First-principles data

[DFT (r2SCAN)] Y6GeSi2S3 (C2/m): lightness in the CIE L*a*b* color space = 66, a* value = 0.00, b* value = 2, CIELAB chroma C* = 2
[DFT (r2SCAN)] Sc3ZrAu4 (R-3m): lightness in the CIE L*a*b* color space = 66, a* value = 14, b* value = 9, CIELAB chroma C* = 17
[DFT (r2SCAN)] Y2RhGe (P21/m): lightness in the CIE L*a*b* color space = 77, a* value = -1, b* value = 9, CIELAB chroma C* = 9
[DFT (r2SCAN)] Sr6RhGa2 (P-62m): lightness in the CIE L*a*b* color space = 79, a* value = -1, b* value = 11, CIELAB chroma C* = 11
[DFT (r2SCAN)] Mg3Au4Zn2 (C2/m): lightness in the CIE L*a*b* color space = 91, a* value = -1, b* value = 5, CIELAB chroma C* = 5
[DFT (r2SCAN)] Cu6ZnSn (P-6m2): lightness in the CIE L*a*b* color space = 82, a* value = 8, b* value = 8, CIELAB chroma C* = 11
[DFT (r2SCAN)] WPt (Amm2): lightness in the CIE L*a*b* color space = 81, a* value = 0.00, b* value = 1, CIELAB chroma C* = 1
[DFT (r2SCAN)] Mn2Al (Cmcm): lightness in the CIE L*a*b* color space = 77, a* value = -1, b* value = 2, CIELAB chroma C* = 3
[DFT (r2SCAN)] Sr2Ag3InAl4 (P-4m2): lightness in the CIE L*a*b* color space = 83, a* value = -2, b* value = 14, CIELAB chroma C* = 14
[DFT (r2SCAN)] Li8InO6 (R-3): lightness in the CIE L*a*b* color space = 23, a* value = -15, b* value = -3, CIELAB chroma C* = 15
[DFT (r2SCAN)] Ti6TaIn (R-3m): lightness in the CIE L*a*b* color space = 75, a* value = 2, b* value = 1, CIELAB chroma C* = 3
[DFT (r2SCAN)] Sc2ZrSe (Cmcm): lightness in the CIE L*a*b* color space = 75, a* value = -1, b* value = 2, CIELAB chroma C* = 2
[DFT (r2SCAN)] La2Ir3PdSb4 (P-4m2): lightness in the CIE L*a*b* color space = 69, a* value = -1, b* value = 1, CIELAB chroma C* = 1
[DFT (r2SCAN)] NiPdP (P4/nmm): lightness in the CIE L*a*b* color space = 70, a* value = -1, b* value = 1, CIELAB chroma C* = 2
[DFT (r2SCAN)] La2InSn8 (P4/mmm): lightness in the CIE L*a*b* color space = 88, a* value = -1, b* value = 2, CIELAB chroma C* = 2
[DFT (r2SCAN)] Ni8In2Sb (C2/m): lightness in the CIE L*a*b* color space = 78, a* value = 1, b* value = 10, CIELAB chroma C* = 10
[DFT (r2SCAN)] CrFe2Ir (I-4m2): lightness in the CIE L*a*b* color space = 82, a* value = -1, b* value = 0.00, CIELAB chroma C* = 1
[DFT (r2SCAN)] Ag5Zn4Al (P4/mmm): lightness in the CIE L*a*b* color space = 83, a* value = 0.00, b* value = -3, CIELAB chroma C* = 3
[DFT (r2SCAN)] IrPd4Zn5 (P4/mmm): lightness in the CIE L*a*b* color space = 79, a* value = 3, b* value = 8, CIELAB chroma C* = 8
[DFT (r2SCAN)] Ni5Al3 (Cmmm): lightness in the CIE L*a*b* color space = 82, a* value = -2, b* value = 13, CIELAB chroma C* = 13
[r2SCAN+rVV10] 1T-chromium ditelluride: lightness in the CIE L*a*b* color space = 67, a* value = -6, b* value = -6, CIELAB chroma C* = 9
[r2SCAN+rVV10] PdGeTe4 (P2/m): lightness in the CIE L*a*b* color space = 92, a* value = -1, b* value = 3, CIELAB chroma C* = 3
[DFT (r2SCAN)] CrNi9Ge2 (P4/mmm): lightness in the CIE L*a*b* color space = 84, a* value = 0.00, b* value = 4, CIELAB chroma C* = 4
[DFT (r2SCAN)] Hf3NiCu2Al3 (P-62m): lightness in the CIE L*a*b* color space = 78, a* value = 1, b* value = 1, CIELAB chroma C* = 1
[DFT (r2SCAN)] CeRu3Si2 (P6/mmm): lightness in the CIE L*a*b* color space = 77, a* value = 5, b* value = 0.00, CIELAB chroma C* = 5
[DFT (r2SCAN)] Y2Au2In3 (C2/m): lightness in the CIE L*a*b* color space = 81, a* value = 0.00, b* value = 5, CIELAB chroma C* = 5
[DFT (r2SCAN)] RuRh4In5 (P4/mmm): lightness in the CIE L*a*b* color space = 75, a* value = 1, b* value = 2, CIELAB chroma C* = 2
[DFT (r2SCAN)] LaPd6Ga4 (P-6m2): lightness in the CIE L*a*b* color space = 78, a* value = -1, b* value = 1, CIELAB chroma C* = 1
[DFT (r2SCAN)] Pt5Ag4 (I4/mmm): lightness in the CIE L*a*b* color space = 85, a* value = 1, b* value = 6, CIELAB chroma C* = 7
[DFT (r2SCAN)] PtIn2 (C2/m): lightness in the CIE L*a*b* color space = 81, a* value = 2, b* value = 0.00, CIELAB chroma C* = 2
[r2SCAN+rVV10] antiperovskite Nd3SnN (Pm-3m): lightness in the CIE L*a*b* color space = 72, a* value = 3, b* value = -1, CIELAB chroma C* = 3
[DFT (r2SCAN)] La3Ge5 (Cmcm): lightness in the CIE L*a*b* color space = 75, a* value = -2, b* value = -3, CIELAB chroma C* = 4